Calculated properties

When a neutral Ti vacancy (site 2 of 2) in HfTi3Si8 [Amm2] (36-atom cell, from the pure elements) is calculated with DFT-PBEsol, the defect formation energy is 2.98 eV.
When a neutral N vacancy (next to 4 Ge) in SiGe5N8 [R-3m] (28-atom cell, from the pure elements) is calculated with vdW-DF-cx (remark: doubtful: it includes the strain energy of another functional's geometry), the defect formation energy is 2.86 eV.
When a neutral S vacancy (V_S) in rubidium yttrium sulfide (RbYS2) [R-3m, rhombohedral] (28-atom cell, chemical potentials of the pure elements) is calculated with DFT-PBE (remark: doubtful), the defect formation energy is 4.72 eV.
We ran DFT-PBEsol on a neutral C interstitial in FeB-type TiSi [Pnma] (32-atom cell, Ti-rich) (remark: doubtful: it includes the strain energy of another functional's geometry) and found that its defect formation energy is 1.58 eV.
We ran PET-OMat-S+D3(BJ) (machine-learned potential) on a neutral Se vacancy in 2H-MoSe2 [P63/mmc] (24-atom cell, Se-rich) and found that its defect formation energy is 3.28 eV.
When a neutral Zn vacancy (V_Zn) in ordered Mg0.5Zn0.5O [P3m1, trigonal] (36-atom cell, chemical potentials of the pure elements) is calculated with PBE+D3(BJ) (remark: doubtful: it includes the strain energy of another functional's geometry), the defect formation energy is 6.21 eV.
When the neutral Zn self-interstitial (Zn_i) in manganese zinc sulfide (MnZnS2) [Cm, monoclinic] (32-atom cell, chemical potentials of the pure elements) is calculated with DFT-PBE, the defect formation energy is 1.99 eV.
We ran PET-OMat-S (machine-learned potential) on a neutral Lu vacancy (V_Lu) in intermetallic LuCu5 [I-4m2, tetragonal] (biaxially strained by -2% in the (001) plane, supercell of 24 atoms, copper-rich) and found that its defect formation energy is 1.97 eV.
We ran PBE+D3(BJ) on a neutral Se vacancy (V_Se) (site 2 of 3) in BiSb3Se3Te3 [Cm, monoclinic] (30-atom cell, chemical potentials of the pure elements) and found that its defect formation energy is 1.71 eV.
When a neutral P vacancy (V_P) (site 5 of 5) in ordered In0.4Ga0.4Al0.2P [Cm, monoclinic] (30-atom cell, chemical potentials of the pure elements) is calculated with DFT-PBEsol, the defect formation energy is 3.04 eV.
When a neutral S vacancy (V_S) (site 2 of 5) in Sn2HfS5Se [P3m1, trigonal] (36-atom cell, chemical potentials of the pure elements) is calculated with PBE+D3(BJ) (remark: doubtful), the defect formation energy is 1.83 eV.
We ran DFT (LDA) on neutral antisite Te on the Pb sublattice (Te_Pb) (site 2 of 4) in CdPb4STe4 [Cm, monoclinic] (30-atom cell, chemical potentials of the pure elements) and found that its defect formation energy is 1.69 eV.
When a neutral N vacancy (next to 3 Ge and 1 Si) in Ge3Si3N8 [R-3m] (28-atom cell, from the pure elements) is calculated with DFT (LDA) (remark: doubtful: it includes the strain energy of another functional's geometry), the defect formation energy is 4.09 eV.
When neutral antisite Se on the Hg sublattice (Se_Hg) in ordered Cd0.5Hg0.5Se [R3m, rhombohedral] (28-atom cell, chemical potentials of the pure elements) is calculated with PET-MAD-S 1.6 (machine-learned potential), the defect formation energy is 1.87 eV.
We ran DFT-PBEsol on a neutral Pb vacancy (V_Pb) in calcium lead fluoride (CaPbF4) [R-3m, rhombohedral] (in-plane biaxial strain of -1%, (0001) orientation (pseudocubic {111}), 24-atom simulation cell, elemental phases as reference) and found that its defect formation energy is 4.99 eV.
We ran DFT-PBEsol on the neutral Br self-interstitial (Br_i) in ordered CsGeBr1.5I1.5 [Cm, monoclinic] (30-atom cell, chemical potentials of the pure elements) and found that its defect formation energy is 0.29 eV.
We ran DFT-PBEsol on a neutral Ta vacancy (V_Ta) (site 1 of 2) in ordered K0.5Li0.5TaO3 [C2, monoclinic] (30-atom cell, chemical potentials of the pure elements) and found that its defect formation energy is 16.64 eV.
When a neutral Se-on-Pb antisite in rock-salt PbSe [Fm-3m] (32-atom cell, Pb-rich) is calculated with DFT-PBE (remark: doubtful), the defect formation energy is 3.83 eV.
We ran DFT-PBE on a neutral Ga vacancy (V_Ga) in intermetallic Au2InGa2 [P6_3/mmc, hexagonal] (30-atom cell, chemical potentials of the pure elements) and found that its defect formation energy is 0.87 eV.
We ran PET-OMAD-S (machine-learned potential) on a neutral C vacancy (V_C) (next to 6 Ta) in ordered Ta0.75Nb0.25C [P4/mmm, tetragonal] (32-atom cell, chemical potentials of the pure elements) and found that its defect formation energy is 0.51 eV.
We ran PET-OMat-S (machine-learned potential) on neutral antisite vanadium on the W sublattice (site 2 of 2) in vanadium tungsten niobium sulfide (VW2NbS8) [Pmm2, orthorhombic] (24-atom cell, chemical potentials of the pure elements) (remark: doubtful: it includes the strain energy of another functional's geometry) and found that its defect formation energy is -0.38 eV.
When a neutral Si vacancy (V_Si) (site 3 of 3) in ordered W0.75Mo0.25Si2 [Immm, orthorhombic] (36-atom cell, chemical potentials of the pure elements) is calculated with TPSS (remark: doubtful: it includes the strain energy of another functional's geometry), the defect formation energy is 3.13 eV.
When a neutral Sr vacancy (V_Sr) in intermetallic SrAl4 [I4/mmm, tetragonal] (supercell of 25 atoms, under strontium-rich conditions) is calculated with DFT-r2SCAN (remark: doubtful: it includes the strain energy of another functional's geometry), the defect formation energy is 2.86 eV.
We ran DFT (LDA) on a neutral Se vacancy in a sheet of NbSe2 (36-atom cell, Se-rich) and found that its defect formation energy is 1.96 eV.
We ran DFT-PBEsol on a neutral Cu interstitial in wurtzite ZnO [P63mc] (36-atom cell, Zn-rich) and found that its defect formation energy is 3.35 eV.
We ran DFT-r2SCAN on a neutral S-on-Se antisite in Zn2SeS [P-4m2] (32-atom cell, from the pure elements) and found that its defect formation energy is -0.28 eV.
We ran DFT (LDA) on a neutral C vacancy in Ti2CN [R-3m] (28-atom cell, from the pure elements) (remark: doubtful: it includes the strain energy of another functional's geometry) and found that its defect formation energy is 0.85 eV.
When a neutral N vacancy (V_N) (site 2 of 5) in Ga6N5P [Cm, monoclinic] (24-atom cell, chemical potentials of the pure elements) is calculated with DFT-r2SCAN, the defect formation energy is 3.20 eV.
We ran DFT-r2SCAN on a neutral Al interstitial in InAlO3 [R3m] (35-atom cell, from the pure elements) (remark: doubtful: it includes the strain energy of another functional's geometry) and found that its defect formation energy is 2.80 eV.
We ran DFT (LDA) on a neutral Mo vacancy (V_Mo) in MoNbS2Se2 [P-6m2, hexagonal] (24-atom cell, chemical potentials of the pure elements) (remark: doubtful: it includes the strain energy of another functional's geometry) and found that its defect formation energy is 5.06 eV.
When a neutral Al vacancy (V_Al) (site 2 of 2) in strontium aluminum oxide (SrAl4O7) [C2/c, monoclinic] (24-atom cell, chemical potentials of the pure elements) is calculated with revPBE (remark: doubtful: it includes the strain energy of another functional's geometry), the defect formation energy is 12.17 eV.
When a neutral Co vacancy (V_Co) in intermetallic CoAg [R-3m, rhombohedral] (supercell of 32 atoms, under cobalt-rich conditions) is calculated with DFT-PBEsol, the defect formation energy is 0.63 eV.